{"formula": "orthorhombic FeCe2Ge4", "sg": "Amm2", "case": "uniaxial strain ∥ [100]: +2%", "xc": "r2SCAN", "density of states N(E) averaged over approximately EF ± 0.2 eV [states/eV per atom]": 1.081, "spin polarization near the Fermi level [%]": 22.44, "largest local spin magnetic moment μ_spin [μ_B]": 1.838}
{"formula": "NbSnPtS6", "sg": "P3m1", "xc": "rev-vdW-DF2", "density of states N(E) averaged over approximately EF ± 0.2 eV [states/eV per atom]": 0.274}
{"formula": "UNi4In", "sg": "F-43m", "xc": "PBEsol+U", "density of states N(E) averaged over approximately EF ± 0.2 eV [states/eV per atom]": 1.516, "spin polarization near the Fermi level [%]": 25.45, "largest local spin magnetic moment μ_spin [μ_B]": 0.248}
{"formula": "tetragonal Ni2TaMg", "sg": "P4/mmm", "xc": "HSEsol", "density of states N(E) averaged over approximately EF ± 0.2 eV [states/eV per atom]": 0.285, "average band velocity magnitude at EF [10⁵ m/s]": 6.247}
{"formula": "triclinic Al2MoNbTi", "sg": "P-1", "case": "uniaxial strain ∥ [001]: +2%", "xc": "PBEsol", "density of states N(E) averaged over approximately EF ± 0.2 eV [states/eV per atom]": 0.773, "strain energy [meV atom⁻¹]": 2.573, "uniaxial stress (+ tensile, − compressive) [GPa]": 2.667}
{"formula": "ZrPtAl", "sg": "P-62m", "xc": "HSE06", "density of states N(E) averaged over approximately EF ± 0.2 eV [states/eV per atom]": 0.195}
{"formula": "trigonal Zr3TiC2In2", "sg": "P3m1", "xc": "PBEsol", "density of states N(E) averaged over approximately EF ± 0.2 eV [states/eV per atom]": 0.291, "Hill-averaged shear modulus GH [GPa]": 91.58, "E_VRH [GPa]": 222.3, "C11 [GPa]": 270.7, "C12 [GPa]": 66.51, "C13 [GPa]": 64.20}
{"formula": "orthorhombic Al3InN2Sb2", "sg": "Cmm2", "xc": "BLYP", "density of states N(E) averaged over approximately EF ± 0.2 eV [states/eV per atom]": 0.276}
{"formula": "TaS2", "case": "sheet", "xc": "LDA", "density of states N(E) averaged over approximately EF ± 0.2 eV [states/eV per atom]": 0.508}
{"formula": "rhombohedral BiSnAu", "sg": "R-3m", "xc": "HSE06", "density of states N(E) averaged over approximately EF ± 0.2 eV [states/eV per atom]": 0.382}
{"formula": "hexagonal Zn2BaSi", "sg": "P63/mmc", "xc": "HSE06", "density of states N(E) averaged over approximately EF ± 0.2 eV [states/eV per atom]": 0.383}
{"formula": "tetragonal AlNi4Y2Ge3", "sg": "P-4m2", "case": "uniaxial strain ∥ [100]: -1.5%", "xc": "HSE06", "density of states N(E) averaged over approximately EF ± 0.2 eV [states/eV per atom]": 0.441, "strain energy [meV atom⁻¹]": 0.899, "uniaxial stress (+ tensile, − compressive) [GPa]": -0.954}
{"formula": "rhombohedral Ni5Fe3", "sg": "R-3m", "xc": "r2SCAN", "density of states N(E) averaged over approximately EF ± 0.2 eV [states/eV per atom]": 0.827, "spin polarization near the Fermi level [%]": -66.54, "largest local spin magnetic moment μ_spin [μ_B]": 2.923}
{"formula": "tetragonal V3Hf", "sg": "P4/nmm", "xc": "AM05", "density of states N(E) averaged over approximately EF ± 0.2 eV [states/eV per atom]": 1.506}
{"formula": "tetragonal NbZrO4", "sg": "I-4m2", "xc": "EV93", "density of states N(E) averaged over approximately EF ± 0.2 eV [states/eV per atom]": 0.810}
{"formula": "trigonal Au2PbBaAs2", "sg": "P-3m1", "xc": "WC", "density of states N(E) averaged over approximately EF ± 0.2 eV [states/eV per atom]": 0.171}
{"formula": "LaZrPd6", "sg": "P4/mmm", "case": "+1.5% uniaxial strain along [100]", "xc": "WC", "density of states N(E) averaged over approximately EF ± 0.2 eV [states/eV per atom]": 0.189}
{"formula": "cubic IrCoRu6", "sg": "Pm-3", "xc": "GAM", "density of states N(E) averaged over approximately EF ± 0.2 eV [states/eV per atom]": 1.359, "spin polarization near the Fermi level [%]": -15.27, "largest local spin magnetic moment μ_spin [μ_B]": 1.813}
{"formula": "orthorhombic Cd2La2Ge", "sg": "Cmcm", "xc": "vdW-DF2", "density of states N(E) averaged over approximately EF ± 0.2 eV [states/eV per atom]": 0.943}
{"formula": "tetragonal In2Co2Ir2FeMn", "sg": "P-4m2", "xc": "BEEF-vdW", "density of states N(E) averaged over approximately EF ± 0.2 eV [states/eV per atom]": 0.402, "spin polarization near the Fermi level [%]": 6.62, "largest local spin magnetic moment μ_spin [μ_B]": 3.465}
{"formula": "orthorhombic Ni5Mn3", "sg": "Cmmm", "xc": "LDA", "density of states N(E) averaged over approximately EF ± 0.2 eV [states/eV per atom]": 1.020, "spin polarization near the Fermi level [%]": 25.24, "largest local spin magnetic moment μ_spin [μ_B]": 3.226}
{"formula": "PdSn4", "sg": "Ccce", "case": "+2% biaxial strain in the (001) plane", "xc": "LDA", "remark": "doubtful", "density of states N(E) averaged over approximately EF ± 0.2 eV [states/eV per atom]": 0.389}
{"formula": "cubic SnCr3", "sg": "Pm-3n", "xc": "HSE06", "density of states N(E) averaged over approximately EF ± 0.2 eV [states/eV per atom]": 0.483}
{"formula": "tetragonal ZnAu3Y4", "sg": "P4/mmm", "xc": "SCAN+rVV10", "density of states N(E) averaged over approximately EF ± 0.2 eV [states/eV per atom]": 0.507}
{"formula": "cubic AuNi4Ti", "sg": "F-43m", "xc": "PBEsol", "density of states N(E) averaged over approximately EF ± 0.2 eV [states/eV per atom]": 0.647}
{"formula": "tetragonal Ta7Hf", "sg": "P4/mmm", "xc": "PBEsol", "density of states N(E) averaged over approximately EF ± 0.2 eV [states/eV per atom]": 1.458}
{"formula": "In2Al7", "sg": "P-31m", "xc": "vdW-DF-cx", "density of states N(E) averaged over approximately EF ± 0.2 eV [states/eV per atom]": 0.373}
{"formula": "Tl3BiTe4", "sg": "I4/mmm", "xc": "PBEsol", "remark": "doubtful: the average over energy may be far from the value at the Fermi level itself, and can even change the other way", "density of states N(E) averaged over approximately EF ± 0.2 eV [states/eV per atom]": 0.511}
{"formula": "tetragonal RhIrCr2Nb4", "sg": "P4/mmm", "xc": "LDA", "density of states N(E) averaged over approximately EF ± 0.2 eV [states/eV per atom]": 0.719}
{"formula": "Mn2CoNi", "sg": "Cmmm", "xc": "r2SCAN", "density of states N(E) averaged over approximately EF ± 0.2 eV [states/eV per atom]": 0.649, "average band velocity magnitude at EF [10⁵ m/s]": 3.663, "spin polarization near the Fermi level [%]": -48.32, "largest local spin magnetic moment μ_spin [μ_B]": 3.442}
{"formula": "tetragonal Sn2Nb", "sg": "I4/mmm", "xc": "TM", "density of states N(E) averaged over approximately EF ± 0.2 eV [states/eV per atom]": 0.388, "average band velocity magnitude at EF [10⁵ m/s]": 5.866}
{"formula": "tetragonal ordered Nb0.125Ta0.875", "sg": "P4/mmm", "xc": "PBEsol", "density of states N(E) averaged over approximately EF ± 0.2 eV [states/eV per atom]": 1.375}